Simulation summary

Formula, System, Theory, Work function Φ [eV]
Bi2CuS4, "free-standing 2D crystal, lattice parameters set to MnBi2S4 values", WC, 5.8